Simulation summary

HSE06 gives Al2GaInN4 (R3m, no. 160) a theoretical smallest valence-to-conduction band gap at the same k-point of 2.189 eV.
MACE-MPA-0+D3(BJ) (machine-learned potential) predicts that AlSiS (R-3m, no. 166) (under biaxial strain of -0.75% in the (0001) plane) has a cell volume per atom of 20.1 Å3/atom.